Simulation summary

When In on Hf's site next to Y on Hf's site in monoclinic HfO2 [P21/c] (charge -1, spin 1/2, about C1 symmetry) is calculated with DD-PBE0 on HSE06 geometries (remark: this charge is never the stable one), the sum of Hf atomic spin populations is -0.03 electrons, the sum of In atomic spin populations is 0.00 electrons, the sum of O atomic spin populations is 1.03 electrons and the sum of Y atomic spin populations is 0.00 electrons.
When an O atom (bonded to Si of the surface) of reacted O2 (split into O (on N) and O (on Si)) on amorphous Si2N2O with 1.7 NH2, 3.4 OH and 3.4 NH per nm² (coverage 0.85 per nm²) is calculated with r2SCAN+rVV10 (remark: one small patch, and a learned potential made the glass; the surface is metastable, as it has a lower form; other products may be lower), the adsorbate–surface O–Si bond length is 1.64 Å and the height h above the top non-H atom of the adsorbate-free slab is -1.0 Å.
When the recoil ejection of N from the surface of rearranged form of amorphous Si3N4 with NH2 and NH (kick along the outward normal to the N atom, which has 3 N-Si bonds to the surface and lies 2.80 Å below the highest atom, 1.16 nm² cell at 0 K, one trajectory after a recoil of 11.79 eV) is calculated with r2SCAN molecular dynamics (remark: a learned potential made the glass), the out-of-plane kinetic energy of the nitrogen atom at 4.35 fs is 9.66 eV, the out-of-plane kinetic energy of the nitrogen atom at 9.57 fs is 5.29 eV, the out-of-plane kinetic energy of the nitrogen atom at 17.35 fs is 1.92 eV, the out-of-plane kinetic energy of the nitrogen atom at 27.85 fs is 1.08 eV, the out-of-plane kinetic energy of the nitrogen atom at 41.35 fs is 0.79 eV and the out-of-plane kinetic energy of the nitrogen atom at 57.85 fs is 0.67 eV.
When the Ir(acac)(CO)₂* → Ir(acac)(CO)* + CO* step on Ir(111) with 3.7 NH per 100 Å² preadsorbed (1.61 nm² cell, acac: acetylacetonate) is calculated with optB88-vdW//rev-vdW-DF2 (remark: the same calculation in rev-vdW-DF2 missed its lab check on clean surfaces' barriers; the layer has a lower arrangement that the search missed; the search may have missed a lower arrangement of the layer), the transition-state energy relative to the adsorbed reactant is 0.66 eV, the transition-state energy relative to the gas-phase reactant is -2.01 eV and the E_TS(covered) − E_TS(clean), both relative to the gas phase is 0.54 eV.